YCo3Ni2 (space group P6/mmm); PBEsol+DMFT at 600 K with a fixed double counting, paramagnetic; paramagnet's gap by DMFT 0.0 eV; mass enhancement by DMFT 2.08; electronic heat capacity coefficient γ by DMFT, per formula unit 79.2 mJ/(mol K²); largest instantaneous local moment along one axis by DMFT 1.59 μB; paramagnet's largest lasting local moment along one axis by DMFT 0.75 μB
NaLaMgH6 (sodium lanthanum magnesium hydride) (space group P3, no. 143); r²SCAN; mass that the first step gives off as H2 1.31 %